IrRuLa4 [Cmmm]
functional: PBEsol+DMFT
largest local d moment surviving at long times in the paramagnet: 0.029 Bohr magnetons
largest instantaneous d-electron local moment: 1.447 Bohr magnetons
m*/m_band: 1.010

MnCuGdGe2 [I-4m2], -1.2% isotropic strain within the (100) plane
functional: PBEsol+DMFT
largest local d moment surviving at long times in the paramagnet: 2.894 Bohr magnetons
largest instantaneous d-electron local moment: 3.184 Bohr magnetons

WCr3Sb8 [P422], -1.2% isotropic strain within the (110) plane
functional: PBEsol+DMFT
largest local d moment surviving at long times in the paramagnet: 3.887 Bohr magnetons
largest instantaneous d-electron local moment: 4.053 Bohr magnetons

GaCoMn2 [F-43m], +1.2% isotropic strain within the (001) plane
functional: PBEsol+DMFT
largest local d moment surviving at long times in the paramagnet: 3.252 Bohr magnetons
largest instantaneous d-electron local moment: 3.483 Bohr magnetons